First-principles data

1. the gas-phase dissociative electron attachment e⁻ + Ru(CO)3(py) → Ru(CO)2(py)⁻ + CO, py: pyridine: PBE0-D3(BJ)//ωB97X-D3(BJ) (remark: not checked against measurements) thermochemical threshold energy at 0 K 0.63 eV
2. the gas-phase dissociative electron attachment e⁻ + AlF3(OMe2) → AlF2(OMe2)⁻ (as loosely held pieces) + F: ωB97M-V//ωB97X-D3(BJ) (remark: not checked against measurements) thermochemical threshold energy at 0 K 5.82 eV
3. gas-phase dissociative ionization e⁻ + InH2(OSiMe3) → InH(OSiMe3)⁺ + H + 2 e⁻: r²SCAN-D4//ωB97X-D3(BJ) (remark: not checked against measurements) thermochemical threshold energy at 0 K 9.59 eV
4. gas-phase DEA channel GeCl3(OCH2CF3) + e⁻ → GeCl3 + OCH2CF3⁻: PBE0-D3(BJ)//ωB97X-D3(BJ) (remark: not checked against measurements) thermochemical threshold energy at 0 K 1.08 eV
5. dipolar dissociation (DD) channel e⁻ + CrOF4 → F⁻ + [CrOF3]⁺ + e⁻ (gas phase): ωB97M-V//ωB97X-D3(BJ) (remark: not checked against measurements) thermochemical threshold energy at 0 K 9.58 eV
6. gas-phase dissociative ionization e⁻ + GeCp2 → GeCp + Cp⁺ + 2 e⁻: B2GP-PLYP-D3(BJ)//ωB97X-D3(BJ) (remark: not checked against measurements) thermochemical threshold energy at 0 K 11.07 eV
7. gas-phase dissociative ionization e⁻ + GeF(dmamp) → Ge(dmamp)⁺ + F + 2 e⁻, dmamp: 1-dimethylamino-2-methyl-2-propoxo: PBE0-D3(BJ)//ωB97X-D3(BJ) (remark: not checked against measurements) thermochemical threshold energy at 0 K 10.74 eV
8. gas-phase ion-pair formation e⁻ + MgCl(NMe2) → Mg(NMe2)⁺ + Cl⁻ + e⁻: ωB97M-V//ωB97X-D3(BJ) (remark: not checked against measurements; a ground state's spin is unsure) thermochemical threshold energy at 0 K 8.16 eV
9. dissociative electron capture by gaseous SiCl2(CO) to give SiCl(CO)⁻ and atomic chlorine: ωB97M-V//ωB97X-D3(BJ) (remark: not checked against measurements) thermochemical threshold energy at 0 K 2.33 eV
10. the gas-phase ion-pair formation e⁻ + GeMeI3 → GeMeI2⁺ + I⁻ + e⁻: r²SCAN-D4//ωB97X-D3(BJ) (remark: not checked against measurements) thermochemical threshold energy at 0 K 6.77 eV
11. gas-phase dissociative ionization e⁻ + ZnMe(OPh) → Zn(OPh)⁺ + CH3 + 2 e⁻: PBE0-D3(BJ)//ωB97X-D3(BJ) (remark: not checked against measurements; a ground state's spin is unsure) thermochemical threshold energy at 0 K 10.61 eV
12. dipolar dissociation (DD) channel e⁻ + WOS → O⁻ + [WS]⁺ + e⁻ (gas phase): PBE0-D3(BJ)//ωB97X-D3(BJ) (remark: not checked against measurements; a ground state's spin is unsure) thermochemical threshold energy at 0 K 12.96 eV